Simulation summary

- single substitutional Hf impurity in the surface plane of Pd(100): rev-vdW-DF2 height of Hf above the clean surface's top atoms -0.04 Å, displacement of Hf from the lattice site 0.04 Å, distance from Hf to the nearest Pd 2.69 Å, Bader charge of Hf 1.57 e, largest displacement of a host atom 0.09 Å
- the reaction CHCC* → CH* + C2* on Si-terminated IrSi(011) (axes b < a < c): harmonic transition-state theory on optB88-vdW//rev-vdW-DF2 (remark: the same calculation in rev-vdW-DF2 missed its lab check on barriers) log10 of the forward rate constant in s⁻¹ (200 °C) -2.6, log10 of the forward rate constant in s⁻¹ (300 °C) 0.1, log10 of the forward rate constant in s⁻¹ (400 °C) 2.0, log10 of the backward rate constant in s⁻¹ (300 °C, per site at unit coverages) 7.3
- sphalerite-structure AlN:(Ca,Ti) with 8.33 at.% Ca and 8.33 at.% Ti relative to all cations, σ = 0, single SQS configuration, Al40Ca4Ti4N48: PBEsol (remark: not checked against measurements) lattice constant a 4.459 Å
- β-Si3N4(0001) with 6.0 NH2 and 6.0 NH per nm², band of the symmetric N-H stretch of NH2 bonded to Si (one mode per cell) at the reacting site after the step N-H* + MoF6 → N-MoF5* + HF, 1.5 nm² cell: PBEsol (remark: not checked against measurements; the product may have lower forms; rough, from few k-points) infrared intensity (per cell, summed over both in-plane directions) 140 km/mol
- wurtzite GaN (P63mc), Ga-site Cu, charge -1, spin 1/2, about Cs symmetry, nucleus: Ga with 4 N at 1.92 to 1.97 Å, 3.14 Å from the atom with the most spin, mean of 2 alike: r2SCAN on HSE06 geometries (remark: the isotropic part lacks core polarization; in a test radical the isotropic part was over 25% off the all-electron value) isotropic ⁶⁹Ga hyperfine coupling a -31.1 MHz, axial ⁶⁹Ga hyperfine coupling b (A∥ = a + 2b) 0.74 MHz
- amorphous InGaZnO4 of low density (5.24 g/cm³), O atom (bonded to 2 Ga and 1 Zn; 3.67 Å from the defect) at interstitial H (charge +1; as a hydroxyl; nearest metals In at 2.6 Å, Zn at 2.6 Å, Ga at 2.7 Å, In at 2.8 Å and Zn at 2.8 Å): r2SCAN (remark: such values missed their lab check; a learned potential made the glass) quadrupole coupling C_Q of ¹⁷O -2.57 MHz, field-gradient asymmetry η 0.81
- a-In-Ga-Zn-O (In:Ga:Zn = 2:3:1) containing an H_i defect, 174-atom cell, configuration 2: r2SCAN + transition-state theory (remark: a learned potential made the glass; the activation energy is too high, to judge by measurements) log10 of the defect's diffusivity in cm²/s (charge +1, at 100 °C) -23.1, log10 of the defect's diffusivity in cm²/s (charge +1, at 200 °C) -18.4, log10 of the defect's diffusivity in cm²/s (charge +1, at 300 °C) -15.5, log10 of the defect's diffusivity in cm²/s (charge +1, at 400 °C) -13.4
- alpha-quartz SiO2, Ga–H complex (Ga(Si)–H(i)), net charge 0 e: r2SCAN (remark: such values missed their lab check) initial-state Si 2p binding-energy shift from the perfect crystal (one atom 3.1 Å from the defect's centre) -0.46 eV, initial-state O 1s binding-energy shift from the perfect crystal (one atom 3.2 Å from the defect's centre) 0.30 eV, initial-state O 1s binding-energy shift from the perfect crystal (one atom 3.4 Å from the defect's centre, the lower in value of 2 sorts there) 0.19 eV, initial-state O 1s binding-energy shift from the perfect crystal (one atom 3.4 Å from the defect's centre, the higher in value of 2 sorts there) 0.33 eV, initial-state Si 2p binding-energy shift from the perfect crystal (one atom 3.4 Å from the defect's centre) -0.45 eV, initial-state O 1s binding-energy shift from the perfect crystal (one atom 3.7 Å from the defect's centre) 0.13 eV
- NiSi (Pnma), Ni-site Ge: PBEsol on r2SCAN geometries (remark: not checked against measurements) solution energy (against bulk Ge and bulk Ni) 3.38 eV
- CCCC adsorbed on Si-terminated PtSi(011) (axes b < a < c): rev-vdW-DF2 (remark: this method missed its lab check) formation energy (against CH4(g) and H2(g)) 7.85 eV
- 2H-WS2 (P63/mmc) with P on 2.08% of the S sites (7.7×10²⁰ cm⁻³), bulk layered crystal, periodic array of neutral dopants, at the undoped r2SCAN+rVV10 lattice, no spin-orbit coupling: LAK on r2SCAN+rVV10 geometries (remark: not checked against measurements) number of free holes per dopant 1
- monoclinic HfO2, Zr–vacancy complex (Zr(Hf)–V(O)), charge +2, on the O site with 3 Hf at 2.04 to 2.14 Å, atom: Zr with 6 O at 2.03 to 2.21 Å, part of the defect: r2SCAN Bader charge of Zr (ground state) 2.61 e
- BN (F-43m), S_N at the (111) intrinsic stacking fault, net charge +1 e: r2SCAN Bader charge of S (on the site nearest the fault plane) -1.46 e, distance from S to its nearest atom (on the site nearest the fault plane) 1.788 Å, Bader charge of S (far from the fault) -1.47 e, distance from S to its nearest atom (far from the fault) 1.783 Å
- the aqueous cleavage of the Ge-Si bond of Ge(SiH3)F2-SiH3 (a cluster model of SiGe) by F⁻, 3 further explicit waters, etchant at 1 mol/L, associative path: r2SCAN-D4/SMD//B3LYP-D4 (remark: this method missed its lab check; the change with temperature is unreliable; B3LYP-D4 and ωB97M-V disagree, so the saddle may be misplaced; ωB97M-V's barriers for Ge and SiGe are far above those from measured etch rates) log10 of the Eyring rate per bond in s⁻¹ (80 °C, 1 mol/L of etchant) -7.2
- gas-phase dissociative ionization e⁻ + SbCl2(SMe) → SbCl(SMe) + Cl⁺ + 2 e⁻: r2SCAN-D4//ωB97X-D3(BJ) (remark: not checked against measurements) thermochemical threshold energy at 0 K 16.42 eV
- WBr5 adspecies on the Si termination of tetragonal WSi2(112): rev-vdW-DF2 shortest bond from adsorbate W to surface Si 2.48 Å, shortest bond from adsorbate W to surface W 3.27 Å, shortest bond from adsorbate Br to surface Si 2.36 Å, longest W-Br bond length within the adsorbate 2.77 Å
- the aqueous equilibrium [Al(C4H5O6)(H2O)4]²⁺ ⇌ [Al(C4H4O6)(H2O)4]⁺ + H⁺, ligand, in any protonation state: L-tartrate: PBE0-D3(BJ)/SMD//B3LYP-D4 with 12 explicit outer waters (remark: the same calculation in ωB97M-V/SMD missed its lab check; the method's mean absolute error on like measurements is 2.2 log units) pKa at 25 °C -0.8
- the gas-phase dissociative ionization e⁻ + IrCp(C2Me2) → IrCp + MeC≡CMe⁺ + 2 e⁻, C2Me2: 2-butyne: r2SCAN-D4//ωB97X-D3(BJ) (remark: not checked against measurements) thermochemical threshold energy at 0 K 13.45 eV
- bare (110) face of NiAl, surface Ni atom (bonded to 6 Al and 4 Ni, and to O of the adsorbate; 0.2 Å below the adsorbate-free surface's top heavy atom) beside intact adsorbed OH, surface concentration Γ = 1.08 nm⁻²: PBEsol ΔSCF on r2SCAN+rVV10 geometries (remark: its lab check passed, but had no case like this) core-level Ni 2p3/2 binding energy (from the Fermi level, calibrated to one measured line) 852.29 eV, core-level Ni 2p3/2 binding-energy shift (relative to the substrate's own line) -0.58 eV
- Hf_ad on free-standing ML 2H-WSe2: HSE06 (remark: the same atoms are lower as another defect; not checked against measurements) formation energy when neutral (from hcp Hf) 4.96 eV
- unsupported 5-cation-layer (111) slab cleaved from ferroelectric o-Hf0.5Zr0.5O2 (Pca21), polarized along c, alternating planes of hafnium and zirconium, ion pairs added at 1 per 45 Å², F⁻ on the positive face and H⁺ on the negative face: one-shot HSE06 on r2SCAN+rVV10 orbitals and geometries (remark: this method missed its lab check; sensitive to the arrangement of H; the k-mesh can miss a band edge) ionisation energy (from the bulk band edge, polarization's positive face) 8.37 eV, ionisation energy (from the bulk band edge, polarization's negative face) 7.17 eV
- gaseous HSO2⁻, singlet, anion of: hydridodioxosulfur: ωB97X-D3(BJ) Hirshfeld charge on the S atom 0.07 e, Hirshfeld charge on each O atom -0.51 e, Hirshfeld charge on the H atom -0.05 e
- FeB-type TiB: r2SCAN with spin–orbit coupling (remark: not checked against measurements) product ρλ of resistivity and mean free path (constant mean free path, along a) 18.2 ×10⁻¹⁶ Ω m², product ρλ of resistivity and mean free path (constant mean free path, along b) 6.00 ×10⁻¹⁶ Ω m², product ρλ of resistivity and mean free path (constant mean free path, along c) 15.6 ×10⁻¹⁶ Ω m², product ρλ of resistivity and mean free path (constant mean free path, averaged over directions) 10.5 ×10⁻¹⁶ Ω m²
- bare Ru(0001) surface, surface Ru atom (bonded to 9 Ru, and to N of the adsorbate; 0.1 Å above the adsorbate-free surface's top heavy atom; one of 4 alike) beside the adsorbed product of the step N2H4 → NH2* + NH2* (N2H4 dissociates at its N-N bond), surface concentration Γ = 0.99 nm⁻²: r2SCAN ΔSCF on r2SCAN+rVV10 geometries (remark: the product may have lower forms) core-level Ru 3d5/2 binding energy (from the Fermi level, calibrated to one measured line) 279.84 eV, core-level Ru 3d5/2 binding-energy shift (relative to the substrate's own line) -0.16 eV, initial-state part of the Ru 3d5/2 shift (relative to the substrate's own line) -0.10 eV, final-state (screening) part of the Ru 3d5/2 shift (relative to the substrate's own line) -0.06 eV